compound, case, method, remark, result
am-InGaZnO4 with a surface OH concentration of 6.9 per nm², "Si atom (bonded to 2 H and 2 I, and to O of the surface) of intact adsorbed SiH2I2, adsorbed at a surface density of 0.86 × 10¹⁴ per cm²", PBEsol ΔSCF on r²SCAN+rVV10 geometries, "not checked against measurements; one small patch, and a learned potential made the glass; the surface is metastable, as it has a lower form; at best metastable, as a reacted form is lower", Si 2p3/2 core-level shift (CLS) referenced to Si with 2 H and 2 I neighbors in the free SiH2I2 molecule -1.13 eV
Ir(111) slab with a p(2×2) array of O adatoms in threefold fcc positions (¼ monolayer), "Si atom (in C3H9Si; bonded to 3 C, and to O of the surface) of reacted SiMe3Cl (split into C3H9Si (on O) and Cl (on Ir)), adsorbed at a surface density of 0.98 × 10¹⁴ per cm²", PBEsol ΔSCF on r²SCAN+rVV10 geometries, not checked against measurements; other products may be lower, vacuum-referenced Si 2p3/2 binding-energy shift (work function of the adsorbate-free surface added) vs. Si bonded to 3 C and Cl in gas-phase trimethylsilyl chloride -1.02 eV
β-Si3N4(0001) slab terminated by 6.0 NH2 and 6.0 NH per square nanometer of surface, "Si atom (in ClH3NSi; bonded to H, N and Cl, and to N of the surface) of the adsorbed product of the step N-SiHCl2* + NH3 → N-SiHCl(NH2)* + HCl (earlier: SiHCl3 binds at N-H and loses Cl as HCl), adsorbed at a surface density of 0.67 × 10¹⁴ per cm²", PBEsol ΔSCF on r²SCAN+rVV10 geometries, not checked against measurements; the product may have lower forms, Si 2p3/2 core-level shift relative to Si bonded to H and 3 Cl in gas-phase SiHCl3 -3.43 eV
am-SiO2 with a surface OH concentration of 4.1 per nm², "Si atom (in F2Si; bonded to 2 F, and to O and Si of the surface) of reacted SiF2 (inserted into a surface Si-O bond), adsorbed at a surface density of 0.69 × 10¹⁴ per cm²", r²SCAN ΔSCF on r²SCAN+rVV10 geometries, "not checked against measurements; one small patch, and a learned potential made the glass; the surface is metastable, as it has a lower form; other products may be lower", "Si 2p3/2 chemical shift referenced to the silicon atom bonded to 2 F in the free SiF2 molecule -1.70 eV; initial-state term of ΔEB(Si 2p3/2) relative to Si attached to 2 F in SiF2 gas -0.02 eV; electronic relaxation part of the silicon 2p3/2 XPS shift, referenced to Si attached to 2 F in SiF2 vapour -1.68 eV"